[r²SCAN] ferroelectric orthorhombic hafnium(IV) oxide, H in an interstitial position (H_{i}), charge +1, C1 symmetry, local vibrational mode: the 2nd highest of 3, a bend or wag of H across its bond to O: share of the mode's kinetic energy (on the defect's H) = 0.92, share of the mode's kinetic energy (on an O 0.97 Å from the defect's H) = 0.05
[scalar-relativistic MP2] isolated system of one neutral beryllium atom and one neutral iridium atom, lowest-energy state found, with respect to the isolated atoms (remark: not checked against measurements; lacks spin-orbit coupling, which matters here): interaction energy (1.3 Å apart) = 5.694 eV, interaction energy (1.4 Å apart) = 1.844 eV, interaction energy (1.5 Å apart) = -0.555 eV
[scalar-relativistic LDA] isolated system of one neutral sulfur atom and one neutral indium atom, lowest-energy state found, with respect to the isolated atoms (remark: not checked against measurements): interaction energy (0.25 Å apart) = 8308.7 eV, interaction energy (0.3 Å apart) = 5538.8 eV, interaction energy (0.35 Å apart) = 3820.4 eV, interaction energy (0.4 Å apart) = 2675.1 eV, interaction energy (0.5 Å apart) = 1425.7 eV, interaction energy (0.6 Å apart) = 834.9 eV
[RPBE//r2SCAN+rVV10] H-terminated Si(110) except at the reaction site, reaction SiH3Cl(g) → SiH3* + Cl* (dissociative adsorption) at two bonded surface atoms (bare Si and bare Si), cell cross-section 1.25 nm² parallel to the surface (remark: r2SCAN+rVV10 missed its lab check on barriers): activation barrier (from the adsorbed state) = 0.16 eV, transition-state energy (relative to the separated reactants) = 0.37 eV, reverse barrier = 1.89 eV, overall barrier (largest rise from any state to a later one) = 0.37 eV
[ωB97M(2)//PBE0-D3(BJ)] the gas-phase reaction GaF3 + H2O → GaF2(OH) + HF (remark: not checked against measurements; the saddle lies below the separated products; the reactants first form a complex; the barrier from the reactants' complex may be much higher): activation enthalpy at 298 K (one step, from separated reactants) = -31.2 kJ/mol
[GGA-PBEsol] CsCl-type ruthenium monoaluminide, Zn at the Ru position (ZnRu) (remark: not checked against measurements): isotropic principal value of the elastic dipole (positive if it expands the crystal) = 2.3 eV
[RPBE] P replacing Ru at the coincidence heterointerface of RuAl(110) and the Ta-terminated (0001) face of WC-prototype TaN, one impurity atom per 1.51 nm², near-coincidence match of 6:10 surface cells, in-plane rotation 24.7°, misfit accommodated by straining TaN 1.6% and -0.5% (remark: not checked against measurements; an idealized interface, with no sites tried inside the TaN; a lower, rearranged form isn't counted): segregation energy from a substitutional site in bulk RuAl (negative if bound) (most stable site) = -1.02 eV
[r2SCAN on HSE06 geometries] α-quartz silicon(IV) oxide, H in an interstitial position adjacent to P at the Si position (H_{i}–P_{Si}), charge -1, spin 1/2, about C1 symmetry, nucleus: Si with 4 O at 1.59 to 1.63 Å, 2.96 Å from the atom with the most spin (remark: this charge is never the stable one; the isotropic part lacks core polarization): isotropic ²⁹Si hyperfine coupling a = 6.33 MHz, axial ²⁹Si hyperfine coupling b (A∥ = a + 2b) = -0.51 MHz
[r2SCAN-D4/SMD//B3LYP-D4] aqueous cleavage of the Hf-O bond of Hf(OH)3-OTi(OH)3 (a cluster model of doped or mixed HfO2) by HF2⁻, 3 added explicit waters, c(etchant) = 1 mol/L, via initial addition of the new group to the metal (remark: this method missed its lab check; the change with temperature is unreliable; another path, with a much lower barrier, may be taken instead; the metal has fewer neighbors than in many solids, so may react far more easily than its film; the metal may hold too few waters; ωB97M-V's barriers on metals are below measured ones; forms with a further bridge, which can be much lower, were left out): log10 of the Eyring rate per bond in s⁻¹ (80 °C, 1 mol/L of etchant) = 3.4
[r2SCAN+rVV10] clean Ge(001)-(2×1) surface, ε_xx = ε_yy = −3.0%, reaction SiH2Cl2(g) → SiH2Cl* + Cl* (dissociative adsorption; the two halves go to facing atoms of two dimer rows) at whichever two nearby dimer atoms give the lowest path (bare Ge and bare Ge), cell cross-section 2.41 nm² parallel to the surface (remark: this method missed its lab check on barriers; no saddle was found; the barrier from the intact adsorbed state is unknown): activation barrier (from the start of the path) = 0.00 eV
[r²SCAN] amorphous InGaZnO4 of low density (4.75 g/cm³), O atom (bonded to 1 In, 1 Ga and 1 Zn; 2.72 Å from the defect) at an O vacancy (charge +2; the missing O was bonded to 1 In and 2 Ga; nearest metals In at 2.5 Å, Ga at 2.6 Å, Ga at 2.8 Å, Zn at 3.3 Å and Zn at 3.3 Å) (remark: such values missed their lab check; a learned potential made the glass): quadrupole coupling C_Q of ¹⁷O = 5.41 MHz, field-gradient asymmetry η = 0.19
[r2SCAN+rVV10] coherent epitaxial Rh film on Fe(100), 3 ML (remark: the program warned about an electronic state): work function = 4.75 eV, shortest distance from the first layer to substrate Fe = 2.52 Å, Bader charge per atom of the first layer = -0.38 e, magnitude of the top layer's Hirshfeld spin moment per atom = 1.16 μB, top layer's d-band centre relative to the Fermi level = -1.71 eV
[LC-ωPBE-D3(BJ)/SMD//B3LYP-D4 with no outer waters] [Zr(OH)2(H2O)6]²⁺ + C6H8O7 = [Zr(C6H6O7)(H2O)5]²⁺ + 3 H2O (aqueous), ligand, in any protonation state: citrate (remark: not checked against measurements, and ωB97M-V/SMD's mean absolute error on binding constants is 8.1 log units): log10 of the equilibrium constant at 25 °C = 13.2
[PBE0-D3(BJ)//ωB97X-D3(BJ)] electron-impact fragmentation of HNO gas into the cation NH⁺ and the atomic anion O⁻ (remark: not checked against measurements; a ground state's spin is unsure): thermochemical threshold energy at 0 K = 17.25 eV
[transition-state theory on RPBE with r2SCAN+rVV10's prefactor] adsorbed Rh monomer on clean NiSi(010) (Miller indices referred to the Pnma cell with shortest edge b) (remark: the same calculation in r2SCAN+rVV10 missed its lab check on barriers; the thin slab distorts; the surface is metastable, as it has a lower form): rate per path of hopping in the second easiest direction (25 °C) = 5.5e-32 s⁻¹, rate per path of hopping in the second easiest direction (100 °C) = 4e-23 s⁻¹, rate per path of hopping in the second easiest direction (250 °C) = 5.2e-13 s⁻¹, rate per path of hopping in the second easiest direction (400 °C) = 2.1e-07 s⁻¹
[r2SCAN + T-matrix and Boltzmann transport] AlN (aluminium nitride), O in an interstitial position (O_{i}), 1 × 10²⁰ cm⁻³ defects in the +1 charge state, 1 unpaired electron each, excluding scattering by free carriers (remark: this method missed its lab check on dopants that give free carriers; the defect's scattering is probably a little low; leaves out scattering by the defect's spin or reorientation): lattice thermal conductivity at 300 K (perpendicular to c) = 190 W/(m K), lattice thermal conductivity at 300 K (along c) = 175 W/(m K)
[optB88-vdW//r2SCAN+rVV10] β-Si3N4(0001) with 6.0 OH/nm² and 6.0 NH/nm², reaction O-H* + Hf(MeCp)2Me2 → O-Hf(MeCp)Me2* + MeCpH (Hf(MeCp)2Me2 = dimethylbis(methylcyclopentadienyl)hafnium), cell footprint 1.50 nm² (remark: r2SCAN+rVV10 missed its lab check on barriers; a lower path may exist; the slab has a lower form): activation barrier (from the adsorbed state) = 1.55 eV, transition-state energy (relative to the separated reactants) = 0.63 eV
[GGA-PBEsol] tetragonal (P42/nmc) Hf0.5Zr0.5O2 with Sc on 12.5% of the cation sites and Nb on 12.5% of the cation sites, stress-free, one quasi-random Hf12Zr12Sc4Nb4O64 cell (remark: not checked against measurements): mean optical permittivity = 5.51
[r²SCAN] Si at the Σ7 (321)[-111] symmetric tilt grain boundary in bcc Mo, one solute atom per 0.93 nm² (remark: this method missed its lab check): segregation energy from a substitutional site in bulk Mo (negative if bound) (most stable site) = -1.01 eV
[rev-vdW-DF2] Si(CH3)(CHCH2)(ads) on Al-terminated CuAl2(001), θ phase: shortest bond from adsorbate C to surface Al = 2.00 Å, shortest bond from adsorbate Si to surface Al = 2.46 Å, C-C bond length within the adsorbate = 1.54 Å, longest C-Si bond length within the adsorbate = 1.90 Å
[GGA-PBEsol] single S atom adsorbed on Cu(111) (remark: not checked against measurements): adsorption energy from the free atom (negative if bound) = -4.782 eV
[rev-vdW-DF2] dissociation of adsorbed Si2H6 into SiH3SiH2* and H* on Si-terminated NbSi2(10-12) (remark: it probably has a faster way to split): Si-H distance in the transition state (breaking bond) = 1.92 Å, magnitude of the transition state's imaginary frequency (rigid slab) = 317 cm-1, net Bader charge on the adsorbate in the transition state = -0.55 e, zero-point correction to the forward barrier = -0.04 eV
[r2SCAN + SOC] L21 ScAu2In, r2SCAN lattice parameters and atomic positions: product ρλ of resistivity and mean free path (constant mean free path) = 11.6 ×10⁻¹⁶ Ω m²
[r2SCAN ΔSCF] amorphous In-Ga-Zn oxide (In:Ga:Zn = 1:4:1), O atom (neighbours Ga at 1.86 Å (which has 4 O), Ga at 1.92 Å (5 O), In at 2.09 Å (5 O)), defect-free, quenched sample 2 (remark: not checked against measurements; a learned potential made the glass): core-level O 1s binding-energy shift (relative to its element's mean in the defect-free film) = 0.29 eV
[RPBE//rev-vdW-DF2] the reaction SiH3Cl* → SiH3* + Cl* on Si/Ti-terminated C54-TiSi2(131) (axes a < b < c) (remark: not checked against measurements): reaction energy (each species adsorbed separately) = -1.19 eV
[GGA-PBEsol] isolated Co adatom on Ru(0001) with 25% Sn in the top layer (remark: the same calculation in r2SCAN+rVV10 missed its lab check on metal adatoms; the added element's arrangement is assumed): adsorption energy from the free atom (negative if bound) = -4.451 eV
[B3LYP-D4/C-PCM with no outer waters] [WOF5]− in water, S = 0 state in an octahedral environment: shortest bond length from W to F = 1.898 Å, longest bond length from W to F = 1.995 Å, bond length from W to oxo = 1.717 Å
[ωB97M-V//PBE0-D3(BJ)] the gas-phase reaction Li(mmp) → Li + mmp, mmp: 1-methoxy-2-methyl-2-propoxo (remark: not checked against measurements): bond dissociation enthalpy at 298 K = 419.2 kJ/mol, Gibbs energy of reaction at 298 K and 1 bar = 381 kJ/mol, Gibbs energy of reaction at 500 K and 1 bar = 354 kJ/mol, Gibbs energy of reaction at 700 K and 1 bar = 328 kJ/mol
[HSE] BN in F-43m, interstitial H, charge 0, spin 1/2, about C3v symmetry, nucleus: N with 4 B at 1.55 to 1.56 Å, 3.66 Å from the atom with the most spin, mean of 3 alike: net p spin on the atom (in its PAW sphere) = 0.005 electrons
[DD-PBE0 on HSE06 geometries] alpha-aluminum(III) oxide in #167, Al monovacancy (VAl), charge +2, spin 3/2, about C1 symmetry, nucleus: O with 4 Al at 1.88 to 2.04 Å, 5.12 Å from the atom with the most spin (remark: a lower, rearranged state exists; the state is in doubt; the sign means little, as η is near 1): quadrupole coupling eQVzz/h of ¹⁷O = -1.02 MHz
[HSE] Na2Li5Sn4 in #166, r2SCAN lattice parameters and atomic positions: mean Fermi velocity = 6.99 ×10⁵ m/s
[rev-vdW-DF2] OH overlayer on Ir(111), 1.03 nm² of surface per periodic cell (remark: lies above a mixture of thinner and denser layers in rev-vdW-DF2): mean formation energy per adsorbate (5.8 per nm², against H2O(g) and H2(g)) = -0.04 eV, mean formation energy per adsorbate (7.8 per nm², against H2O(g) and H2(g)) = -0.01 eV, mean formation energy per adsorbate (11.6 per nm², against H2O(g) and H2(g)) = -0.04 eV, mean formation energy per adsorbate (13.6 per nm², against H2O(g) and H2(g)) = -0.05 eV